Computed values

When an interstitial Mg atom (Mgᵢ) in zinc blende boron phosphide (charge +2) is calculated with DFT-r2SCAN, the on-site IFC of Mg (isotropic) is 21.2 eV/Å².
When interstitial Mg in C (space group Fd-3m) (neutral) is calculated with DFT-PBEsol (remark: from a small supercell, whose images affect the defect strongly), the minimum principal value of the onsite force-constant tensor Φ_ii of the magnesium atom is 32.8 eV/Å², the intermediate principal value of the onsite force-constant tensor Φ_ii of the magnesium atom is 41.3 eV/Å² and the Mg self-force constant along the stiffest principal axis is 79.1 eV/Å².